Computed values

With HSE06, we obtain for a randomly substituted solid solution of Bi<sub>0.125</sub>Lu<sub>0.875</sub>VO<sub>4</sub> in I4<sub>1</sub>/amd, No. 141 a theoretical electronic band gap of 4.15 eV.

With r2SCAN with HSE06 band edges, we obtain for a vacant P site in monoclinic Na<sub>2</sub>Ge<sub>3</sub>P<sub>3</sub> in C2/m, No. 12 (4i, frac. coords. 0.25 0 0.8, growth conditions minimizing the defect's E<sub>form</sub>) a defect formation energy of the +3 charge state for E<sub>F</sub> at the valence band edge of 2.46 eV, a defect formation energy of the +2 charge state for E<sub>F</sub> at the valence band edge of 2.03 eV, a defect formation energy of the +1 charge state for E<sub>F</sub> at the valence band edge of 1.54 eV, a defect formation energy of the 0 charge state for E<sub>F</sub> at the valence band edge of 1.58 eV and a defect formation energy of the -1 charge state for E<sub>F</sub> at the valence band edge of 2.36 eV.

With r²SCAN, we obtain for a (10-10) slab of trigonal Sc<sub>3</sub>As<sub>2</sub>S in P-3m1, No. 164 (outermost layer Sc (out of ScAs), subsurface As (out of ScAs) and ScS) a tensile surface stress τ averaged over in-plane directions of -0.3 N/m.

Calculations on interstitial Nb in monoclinic Nb<sub>2</sub>Ca<sub>4</sub>O<sub>9</sub> in P2<sub>1</sub>/c, No. 14 with HSE06 yield a (5+/4+) thermodynamic transition level above the valence band edge of 3.46 eV, a (5+/4+) thermodynamic transition level below the conduction band edge of 1.49 eV, a (4+/3+) thermodynamic transition level above the valence band edge of 3.46 eV, a (4+/3+) thermodynamic transition level below the conduction band edge of 1.49 eV, a (3+/+) thermodynamic transition level above the valence band edge of 4.13 eV and a (3+/+) thermodynamic transition level below the conduction band edge of 0.81 eV.

Calculations on a neutral vacant Ga site in rhombohedral Ga<sub>2</sub>CoFe<sub>4</sub> in R-3m, No. 166 (under gallium-rich conditions) with r²SCAN (remark: ends as Fe on Ga's site beside a vacancy of Fe) yield a ΔE<sub>f</sub> without atomic relaxation of 2.54 eV and a change in net magnetisation of 1.9 μ_B.

Calculations on a (100) slab of pseudobrookite TiFe<sub>2</sub>O<sub>5</sub> (outermost layer TiFe2O5, subsurface TiFe2O5, from the bulk band edges) with r2SCAN+U yield an electron affinity χ of 3.78 eV.

Calculations on a (110) slab of monoclinic AsSe<sub>2</sub> in C2/m, No. 12 (outermost layer As, subsurface Se, from the bulk band edges) with r2SCAN+rVV10 yield an IP of 5.23 eV.

With r²SCAN, we obtain for a complex of a Si antisite on the Hf site and a vacant O site in hafnon (HfSiO<sub>4</sub>) a (2+/0) thermodynamic transition level above the valence band edge of 2.88 eV, a (0/-) thermodynamic transition level above the valence band edge of 3.94 eV and a (-/2-) thermodynamic transition level above the valence band edge of 4.54 eV.